Calculated properties

amorphous 3:1:2 indium-gallium-zinc oxide, O atom (bonded to 1 In, 1 Ga and 1 Zn; 3.39 Å from the defect) at interstitial H (charge +1; as a hydroxyl; nearest metals Zn at 2.3 Å, Zn at 2.3 Å, In at 2.6 Å, In at 2.9 Å and In at 3.0 Å)
functional: r2SCAN
remark: not checked against measurements; a learned potential made the glass; without the cell's charged background, about 0.2 eV higher per unit of positive charge; with the core hole its sign may differ
O 1s XPS binding energy shift (initial-state approximation) referenced to the mean of all O sites in the defect-free film: 0.30 eV
initial-state chemical shift of the O 1s XPS binding energy from the same atom's defect-free value: 0.08 eV

amorphous In-Ga-Zn oxide (In:Ga:Zn = 4:1:1), O atom (bonded to 2 In and 2 Zn; 3.45 Å from the defect) at interstitial H (charge +1; as a hydroxyl; nearest metals In at 2.6 Å, Zn at 2.6 Å, In at 2.7 Å, In at 2.8 Å and Ga at 3.2 Å)
functional: r2SCAN
remark: not checked against measurements; a learned potential made the glass; without the cell's charged background, about 0.2 eV higher per unit of positive charge; with the core hole its sign may differ
O 1s XPS binding energy shift (initial-state approximation) referenced to the mean of all O sites in the defect-free film: -0.13 eV
initial-state chemical shift of the O 1s XPS binding energy from the same atom's defect-free value: 0.05 eV

amorphous In-Ga-Zn oxide (In:Ga:Zn = 4:2:3), O atom (bonded to 1 In and 3 Zn; 3.02 Å from the defect) at an O vacancy (charge +2; the missing O was bonded to 1 In, 1 Ga and 2 Zn; nearest metals Zn at 2.1 Å, In at 2.5 Å, Ga at 2.6 Å, Zn at 2.7 Å and Zn at 3.5 Å)
functional: r2SCAN
remark: not checked against measurements; a learned potential made the glass; includes a lasting rearrangement of the glass; without the cell's charged background, about 0.2 eV higher per unit of positive charge; with the core hole its sign may differ
O 1s XPS binding energy shift (initial-state approximation) referenced to the mean of all O sites in the defect-free film: -0.16 eV
initial-state chemical shift of the O 1s XPS binding energy from the same atom's defect-free value: 0.24 eV

low-density amorphous structure of InGaZnO4 at 5.24 grams per cubic centimetre, O atom (bonded to 2 In and 2 Zn; 2.76 Å from the defect) at an O vacancy holding two H (charge 0; as two H on metals; the missing O was bonded to 2 Ga and 1 Zn; nearest metals Ga at 1.9 Å, Zn at 2.1 Å, Ga at 2.2 Å, In at 3.4 Å and Ga at 3.7 Å)
functional: r2SCAN
remark: not checked against measurements; a learned potential made the glass; with the core hole its sign may differ
O 1s XPS binding energy shift (initial-state approximation) referenced to the mean of all O sites in the defect-free film: -0.20 eV
initial-state chemical shift of the O 1s XPS binding energy from the same atom's defect-free value: 0.17 eV

amorphous In-Zn oxide (In:Zn = 1:3), O atom (neighbours Zn at 1.98 Å (which has 4 O), Zn at 2.00 Å (4 O), Zn at 2.06 Å (4 O), Zn at 2.09 Å (4 O)), defect-free, quenched sample 1
functional: r2SCAN
remark: not checked against measurements; a learned potential made the glass
O 1s XPS binding energy shift (initial-state approximation) referenced to the mean of all O sites in the defect-free film: 0.02 eV

amorphous In-Ga-Zn oxide (In:Ga:Zn = 3:1:1), O atom (neighbours Zn at 1.95 Å (which has 4 O), Zn at 1.96 Å (4 O), Zn at 1.97 Å (4 O), In at 2.11 Å (6 O); 2.91 Å from the defect) at an O vacancy holding one H (charge +1; as H on metal; the missing O was bonded to 2 In and 2 Zn; nearest metals Zn at 1.8 Å, In at 2.2 Å, Zn at 2.6 Å, In at 3.1 Å and Ga at 3.1 Å)
functional: r2SCAN
remark: not checked against measurements; a learned potential made the glass; without the cell's charged background, about 0.2 eV higher per unit of positive charge; with the core hole its sign may differ
O 1s XPS binding energy shift (initial-state approximation) referenced to the mean of all O sites in the defect-free film: 0.15 eV
initial-state chemical shift of the O 1s XPS binding energy from the same atom's defect-free value: 0.27 eV

amorphous In-Ga oxide (In:Ga = 1:5), O atom (bonded to 1 In and 2 Ga; to 1 In and 3 Ga without the defect; 2.72 Å from the defect) at an O vacancy (charge +2; the missing O was bonded to 2 In and 2 Ga; nearest metals Ga at 2.0 Å, In at 2.4 Å, In at 3.0 Å, Ga at 3.1 Å and In at 3.3 Å)
functional: r2SCAN
remark: not checked against measurements; a learned potential made the glass; includes a lasting rearrangement of the glass; without the cell's charged background, about 0.2 eV higher per unit of positive charge; with the core hole its sign may differ
O 1s XPS binding energy shift (initial-state approximation) referenced to the mean of all O sites in the defect-free film: 0.20 eV
initial-state chemical shift of the O 1s XPS binding energy from the same atom's defect-free value: 0.05 eV

amorphous 2:1:1 indium-gallium-zinc oxide, O atom (bonded to 1 In, 1 Ga and 2 Zn; 2.47 Å from the defect) at an O vacancy (charge 0; the missing O was bonded to 1 In, 1 Ga and 1 Zn; nearest metals Ga at 1.5 Å, In at 1.7 Å, Zn at 2.0 Å, Ga at 3.1 Å and Zn at 3.5 Å)
functional: r2SCAN
remark: not checked against measurements; a learned potential made the glass; with the core hole its sign may differ
O 1s XPS binding energy shift (initial-state approximation) referenced to the mean of all O sites in the defect-free film: 0.26 eV
initial-state chemical shift of the O 1s XPS binding energy from the same atom's defect-free value: 0.09 eV

amorphous 1:3:2 indium-gallium-zinc oxide, O atom (bonded to 1 Ga and 2 Zn; 3.19 Å from the defect) at an O vacancy holding one H (charge +1; as H on metal; the missing O was bonded to 1 In, 1 Ga and 2 Zn; nearest metals Ga at 1.8 Å, Zn at 1.9 Å, In at 2.4 Å, Zn at 2.6 Å and Ga at 3.6 Å)
functional: r2SCAN
remark: not checked against measurements; a learned potential made the glass; without the cell's charged background, about 0.2 eV higher per unit of positive charge; with the core hole its sign may differ
O 1s XPS binding energy shift (initial-state approximation) referenced to the mean of all O sites in the defect-free film: 0.16 eV
initial-state chemical shift of the O 1s XPS binding energy from the same atom's defect-free value: 0.30 eV

amorphous In-Ga oxide (In:Ga = 3:1), O atom (bonded to 3 In and 1 Ga; 3.98 Å from the defect) at interstitial H (charge -1; as a hydroxyl; nearest metals In at 2.6 Å, In at 2.6 Å, In at 2.7 Å, Ga at 2.8 Å and Ga at 2.9 Å)
functional: r2SCAN
remark: not checked against measurements; a learned potential made the glass; it may ionize in a larger cell; metals trap two of the electrons, and in HSE06 such forms are almost never as stable as charge +1; without the cell's charged background, about 0.2 eV higher per unit of positive charge; with the core hole its sign may differ
O 1s XPS binding energy shift (initial-state approximation) referenced to the mean of all O sites in the defect-free film: 0.17 eV
initial-state chemical shift of the O 1s XPS binding energy from the same atom's defect-free value: 0.07 eV

amorphous GaZnO_x (Ga/Zn = 1/1), O atom (bonded to 1 Ga and 2 Zn; to 2 Ga and 1 Zn without the defect; 1.51 Å from the defect) at interstitial H (charge -1; as a hydroxyl; nearest metals Ga at 2.2 Å, Ga at 2.4 Å, Zn at 2.4 Å, Zn at 2.6 Å and Zn at 2.7 Å)
functional: r2SCAN
remark: not checked against measurements; a learned potential made the glass; metals trap two of the electrons, and in HSE06 such forms are almost never as stable as charge +1; includes a lasting rearrangement of the glass; without the cell's charged background, about 0.2 eV higher per unit of positive charge; with the core hole its sign may differ
O 1s XPS binding energy shift (initial-state approximation) referenced to the mean of all O sites in the defect-free film: -0.96 eV
initial-state chemical shift of the O 1s XPS binding energy from the same atom's defect-free value: -0.79 eV

amorphous 1:4:1 indium-gallium-zinc oxide, O atom (bonded to 2 Ga and 1 Zn; 2.93 Å from the defect) at an O vacancy holding two H (charge 0; as two H on metals; the missing O was bonded to 3 Ga; nearest metals Ga at 1.8 Å, Ga at 2.0 Å, Ga at 2.4 Å, Ga at 2.8 Å and Zn at 3.2 Å)
functional: r2SCAN
remark: not checked against measurements; a learned potential made the glass; with the core hole its sign may differ
O 1s XPS binding energy shift (initial-state approximation) referenced to the mean of all O sites in the defect-free film: 0.09 eV
initial-state chemical shift of the O 1s XPS binding energy from the same atom's defect-free value: -0.08 eV

amorphous 10:1:1 indium-gallium-zinc oxide, O atom (bonded to 3 In; 3.96 Å from the defect) at interstitial H (charge -1; as a hydroxyl; nearest metals In at 2.6 Å, Ga at 2.7 Å, In at 2.7 Å, In at 2.7 Å and In at 2.8 Å)
functional: r2SCAN
remark: not checked against measurements; a learned potential made the glass; it may ionize in a larger cell; metals trap two of the electrons, and in HSE06 such forms are almost never as stable as charge +1; without the cell's charged background, about 0.2 eV higher per unit of positive charge; with the core hole its sign may differ
O 1s XPS binding energy shift (initial-state approximation) referenced to the mean of all O sites in the defect-free film: -0.34 eV
initial-state chemical shift of the O 1s XPS binding energy from the same atom's defect-free value: 0.03 eV

amorphous InZnO_x (In/Zn = 2/1), O atom (bonded to 4 In; 2.96 Å from the defect) at an O vacancy holding one H (charge -1; as H on metal; the missing O was bonded to 3 In; nearest metals In at 1.5 Å, In at 2.1 Å, In at 2.4 Å, Zn at 2.4 Å and In at 3.6 Å)
functional: r2SCAN
remark: not checked against measurements; a learned potential made the glass; it may ionize in a larger cell; metals trap two of the electrons, and in HSE06 such forms are almost never as stable as charge +1; includes a lasting rearrangement of the glass; without the cell's charged background, about 0.2 eV higher per unit of positive charge; with the core hole its sign may differ
O 1s XPS binding energy shift (initial-state approximation) referenced to the mean of all O sites in the defect-free film: 0.77 eV
initial-state chemical shift of the O 1s XPS binding energy from the same atom's defect-free value: 0.08 eV

amorphous InGaO_x (In/Ga = 2/1), O atom (bonded to 4 In; 3.55 Å from the defect) at interstitial H (charge +1; as a hydroxyl; nearest metals In at 2.6 Å, In at 2.6 Å, In at 2.9 Å, In at 3.2 Å and Ga at 3.4 Å)
functional: r2SCAN
remark: not checked against measurements; a learned potential made the glass; without the cell's charged background, about 0.2 eV higher per unit of positive charge; with the core hole its sign may differ
O 1s XPS binding energy shift (initial-state approximation) referenced to the mean of all O sites in the defect-free film: -0.27 eV
initial-state chemical shift of the O 1s XPS binding energy from the same atom's defect-free value: -0.01 eV

amorphous 5:1:3 indium-gallium-zinc oxide, O atom (bonded to 3 In and 1 Zn; 3.47 Å from the defect) at interstitial H (charge -1; as H on metal; nearest metals In at 2.0 Å, In at 2.1 Å, In at 2.3 Å, Zn at 2.8 Å and Ga at 3.4 Å)
functional: r2SCAN
remark: not checked against measurements; a learned potential made the glass; usually not the lowest form at this charge; without the cell's charged background, about 0.2 eV higher per unit of positive charge; with the core hole its sign may differ
O 1s XPS binding energy shift (initial-state approximation) referenced to the mean of all O sites in the defect-free film: 0.05 eV
initial-state chemical shift of the O 1s XPS binding energy from the same atom's defect-free value: -0.01 eV

amorphous In-Ga oxide (In:Ga = 1:1), O atom (bonded to 2 In and 1 Ga; 3.21 Å from the defect) at an O vacancy (charge 0; the missing O was bonded to 1 In and 2 Ga; nearest metals Ga at 1.4 Å, Ga at 1.6 Å, In at 2.6 Å, In at 3.8 Å and In at 3.9 Å)
functional: r2SCAN
remark: not checked against measurements; a learned potential made the glass; with the core hole its sign may differ
O 1s XPS binding energy shift (initial-state approximation) referenced to the mean of all O sites in the defect-free film: 0.08 eV
initial-state chemical shift of the O 1s XPS binding energy from the same atom's defect-free value: 0.24 eV

amorphous 1:2:1 indium-gallium-zinc oxide, O atom (bonded to 1 In, 1 Ga and 1 Zn; 2.27 Å from the defect) at an O vacancy holding one H (charge -1; as H on metal; the missing O was bonded to 2 In and 1 Ga; nearest metals Ga at 1.6 Å, In at 1.9 Å, In at 2.3 Å, In at 3.2 Å and Zn at 3.3 Å)
functional: r2SCAN
remark: not checked against measurements; a learned potential made the glass; metals trap two of the electrons, and in HSE06 such forms are almost never as stable as charge +1; without the cell's charged background, about 0.2 eV higher per unit of positive charge; with the core hole its sign may differ
O 1s XPS binding energy shift (initial-state approximation) referenced to the mean of all O sites in the defect-free film: -0.23 eV
initial-state chemical shift of the O 1s XPS binding energy from the same atom's defect-free value: 0.28 eV

amorphous InGaO_x (In/Ga = 1/2), O atom (bonded to 2 In and 1 Ga; to 2 In and 2 Ga without the defect; 3.16 Å from the defect) at an O vacancy (charge 0; the missing O was bonded to 4 Ga; nearest metals Ga at 1.8 Å, Ga at 2.1 Å, Ga at 2.3 Å, Ga at 2.3 Å and Ga at 3.2 Å)
functional: r2SCAN
remark: not checked against measurements; a learned potential made the glass; with the core hole its sign may differ
O 1s XPS binding energy shift (initial-state approximation) referenced to the mean of all O sites in the defect-free film: -0.35 eV
initial-state chemical shift of the O 1s XPS binding energy from the same atom's defect-free value: -0.23 eV

amorphous In-Ga-Zn oxide (In:Ga:Zn = 2:1:2), O atom (neighbours Ga at 1.80 Å (which has 4 O), Zn at 1.91 Å (4 O), Zn at 1.94 Å (4 O); 3.54 Å from the defect) at an O vacancy (charge +2; the missing O was bonded to 1 In and 3 Zn; nearest metals Zn at 1.8 Å, Zn at 2.7 Å, In at 3.1 Å, Zn at 3.5 Å and Ga at 3.6 Å)
functional: r2SCAN
remark: not checked against measurements; a learned potential made the glass; includes a lasting rearrangement of the glass; without the cell's charged background, about 0.2 eV higher per unit of positive charge; with the core hole its sign may differ
O 1s XPS binding energy shift (initial-state approximation) referenced to the mean of all O sites in the defect-free film: -0.36 eV
initial-state chemical shift of the O 1s XPS binding energy from the same atom's defect-free value: -1.21 eV

amorphous 1:3:6 indium-gallium-zinc oxide, O atom (bonded to 4 Zn; 2.97 Å from the defect) at interstitial H (charge +1; as a hydroxyl; nearest metals Zn at 2.4 Å, Zn at 2.5 Å, Zn at 2.5 Å, Zn at 2.6 Å and Ga at 2.8 Å)
functional: r2SCAN
remark: not checked against measurements; a learned potential made the glass; without the cell's charged background, about 0.2 eV higher per unit of positive charge; with the core hole its sign may differ
O 1s XPS binding energy shift (initial-state approximation) referenced to the mean of all O sites in the defect-free film: 0.05 eV
initial-state chemical shift of the O 1s XPS binding energy from the same atom's defect-free value: 0.23 eV

amorphous GaZnO_x (Ga/Zn = 1/5), O atom (of a hydroxyl; neighbours Zn at 1.93 Å (which has 4 O), Zn at 2.06 Å (4 O); H at 0.988 Å; 0.99 Å from the defect) at interstitial H (charge -1; as a hydroxyl; nearest metals Zn at 2.4 Å, Zn at 2.4 Å, Zn at 2.6 Å, Zn at 2.6 Å and Zn at 3.3 Å)
functional: r2SCAN
remark: not checked against measurements; a learned potential made the glass; it may ionize in a larger cell; metals trap two of the electrons, and in HSE06 such forms are almost never as stable as charge +1; includes a lasting rearrangement of the glass; without the cell's charged background, about 0.2 eV higher per unit of positive charge; with the core hole its sign may differ
O 1s XPS binding energy shift (initial-state approximation) referenced to the mean of all O sites in the defect-free film: 0.11 eV
initial-state chemical shift of the O 1s XPS binding energy from the same atom's defect-free value: -0.52 eV

amorphous In2O3, O atom (bonded to 3 In; 2.83 Å from the defect) at an O vacancy (charge +2; the missing O was bonded to 3 In; nearest metals In at 2.4 Å, In at 2.6 Å, In at 2.8 Å, In at 3.8 Å and In at 3.9 Å)
functional: r2SCAN
remark: not checked against measurements; a learned potential made the glass; without the cell's charged background, about 0.2 eV higher per unit of positive charge; with the core hole its sign may differ
O 1s XPS binding energy shift (initial-state approximation) referenced to the mean of all O sites in the defect-free film: 0.19 eV
initial-state chemical shift of the O 1s XPS binding energy from the same atom's defect-free value: 0.40 eV

non-crystalline Ga2O3, O atom (bonded to 3 Ga; 2.56 Å from the defect) at interstitial H (charge -1; as H on metal; nearest metals Ga at 1.5 Å, Ga at 2.3 Å, Ga at 3.0 Å, Ga at 3.4 Å and Ga at 3.5 Å)
functional: r2SCAN
remark: not checked against measurements; a learned potential made the glass; usually not the lowest form at this charge; includes a lasting rearrangement of the glass; without the cell's charged background, about 0.2 eV higher per unit of positive charge; with the core hole its sign may differ
O 1s XPS binding energy shift (initial-state approximation) referenced to the mean of all O sites in the defect-free film: 0.38 eV
initial-state chemical shift of the O 1s XPS binding energy from the same atom's defect-free value: 0.10 eV